Calculated properties

Ca2MgIn (Cmcm, no. 63) | DFT-r2SCAN | unscreened plasma energy of free electrons 3.17 eV | least unscreened plasma energy over polarisations 2.75 eV | lowest plasmon 10.54 eV | plasmonic quality −ε1/ε2 at 633 nm 0.87 | sunlight absorbed by an opaque piece 34 % | daylight through a 10 nm film 39 %
TaW3 (Fm-3m) | DFT-r2SCAN | unscreened plasma energy of free electrons 7.05 eV | plasmonic quality −ε1/ε2 at 633 nm 0.22 | sunlight absorbed by an opaque piece 37 % | daylight through a 10 nm film 22 % | mean interband ε2 from 800 to 2500 nm 33
Sr2Ru3B5 (C2) | DFT-r2SCAN | unscreened plasma energy of free electrons 2.57 eV | least unscreened plasma energy over polarisations 1.80 eV | lowest plasmon 16.19 eV | sunlight absorbed by an opaque piece 56 % | daylight through a 10 nm film 32 % | width of hyperbolic range 0.00 eV
MoZn3 (P6_3/mmc, no. 194) | DFT-r2SCAN | unscreened plasma energy of free electrons 1.93 eV | least unscreened plasma energy over polarisations 1.60 eV | lowest plasmon 16.13 eV | sunlight absorbed by an opaque piece 50 % | daylight through a 10 nm film 24 % | width of hyperbolic range 0.00 eV
Y2ScAu (Imm2, no. 44) | DFT-r2SCAN | unscreened plasma energy of free electrons 3.25 eV | least unscreened plasma energy over polarisations 2.84 eV | lowest plasmon 12.36 eV | plasmonic quality −ε1/ε2 at 633 nm 0.15 | sunlight absorbed by an opaque piece 43 % | daylight through a 10 nm film 32 %
Sr2LaYSe4 (P2/m, no. 10) | r²SCAN+rVV10 | unscreened plasma energy of free electrons 3.97 eV | least unscreened plasma energy over polarisations 3.42 eV | lowest plasmon 1.89 eV | width of clear window above plasmon 0.00 eV | sunlight absorbed by an opaque piece 59 % | daylight through a 10 nm film 83 %
Sr2Ir2Ga (C2/c, no. 15) | DFT-r2SCAN | unscreened plasma energy of free electrons 2.66 eV | least unscreened plasma energy over polarisations 2.22 eV | lowest plasmon 11.94 eV | sunlight absorbed by an opaque piece 53 % | daylight through a 10 nm film 29 % | width of hyperbolic range 0.00 eV
Pt3As2 (Ibam, no. 72) | DFT-r2SCAN | unscreened plasma energy of free electrons 3.70 eV | least unscreened plasma energy over polarisations 3.32 eV | lowest plasmon 19.45 eV | plasmonic quality −ε1/ε2 at 633 nm 0.22 | sunlight absorbed by an opaque piece 41 % | daylight through a 10 nm film 25 %